DFT results

crystal	symmetry	case	method	result	measured
CoSn2	I4/mcm	-	GGA-PBEsol	ΔH$_{f}$ -0.14 eV atom⁻¹	-
CaGa$_{2}$S$_{3}$Se	P1	-	SevenNet-l3i5 (machine-learned potential)	ΔH$_{f}$ -1.05 eV atom⁻¹	-
nickel monoaluminide	P3m1	-	r²SCAN	ΔH$_{f}$ -0.25 eV atom⁻¹	NiAl (Pm-3m): formation enthalpy -118.4 kJ/mol
KRbMg$_{2}$As$_{2}$	P4mm	-	r²SCAN	orientationally averaged effective hole mass (harmonic average) 0.660 m_0	-
LaAgIn$_{5}$	P4/mmm	-	GGA-PBEsol	N(E) within ~0.2 eV of E$_{F}$ 0.459 states/eV per atom; Voigt–Reuss–Hill shear modulus 23.52 GPa; E$_{Hill}$ 62.40 GPa; second-order elastic constant C$_{11}$ 97.34 GPa; second-order elastic constant C$_{12}$ 28.42 GPa; second-order elastic constant C$_{13}$ 50.00 GPa	-
tetragonal ordered In<sub>0.25</sub>Ga<sub>0.25</sub>Al<sub>0.5</sub>N	P-42m	biaxially strained by +2% in the (001) plane	DSH	computed E$_{g}$^dir 3.416 eV	-
magnesium peroxide	Pa$\bar{3}$	(001) in-plane biaxial strain of -1.5%	HISS	lowest zone-center optical phonon frequency (negative if imaginary) 227.5 cm-1	-
Ga$_{5}$N$_{2}$As$_{3}$	R3m	-	GGA-PBEsol	N(E) within ~0.2 eV of E$_{F}$ 0.114 states/eV per atom	-